[DFT-r2SCAN] Al3Ir (space group P63/mmc, hexagonal), isolated [10-10] wire in vacuum, 0.92 nm in diameter,, 32-atom Al24Ir8 repeat unit, axial transport at 300 K, atomic-sphere projection (remark: partly reconstructed from the ideal cut): fraction of the ballistic conductance carried by undercoordinated atoms = 92.0 %
[DFT-r2SCAN] Al3Ti (space group I4/mmm), free-standing 2.88 nm thick (101) film, D022 structure, 33 atomic layers, both faces Al-terminated and cut 0.87 Å above the next Al layer, 300 K, current along [010], by projection on atomic spheres: ballistic conductance projected onto layer 13 from the top (Al), normalised to the total = 0.6 %, ballistic conductance projected onto layer 14 from the top (Al), normalised to the total = 0.6 %, ballistic conductance projected onto layer 15 from the top (Ti), normalised to the total = 10.6 %, ballistic conductance projected onto layer 16 from the top (Al), normalised to the total = 0.6 %, ballistic conductance projected onto layer 17 from the top (Al), normalised to the total = 0.6 %
[DFT-r2SCAN] Ag (elemental silver) (space group Fm-3m, cubic), freestanding 0.71 nm thick membrane with (111) surface orientation, made, thickness: 3 atomic layers, top-side adsorbate: ordered F at 6.9 atoms/nm², temperature: 300 K, transport direction: [10-1], partitioning: atomic-sphere projection: G_ads/G_total (ballistic, adsorbed F) = 5.3 %, relative contribution of atomic layer 1 from the top to the ballistic conductance = 25.7 %, relative contribution of atomic layer 2 from the top to the ballistic conductance = 34.2 %, relative contribution of atomic layer 3 from the top to the ballistic conductance = 34.8 %
[DFT-r2SCAN] Ta2Si (ditantalum silicide) (space group I4/mcm, tetragonal), isolated [100] wire in vacuum, 0.83 nm in diameter,, 21-atom Ta14Si7 repeat unit, axial transport at 300 K, atomic-sphere projection (remark: magnetic here, unlike the bulk, perhaps spuriously; functionals differ widely on its moments; another spin state competes; another spin state is nearly tied, and may conduct very differently): fraction of the ballistic conductance carried by undercoordinated atoms = 85.0 %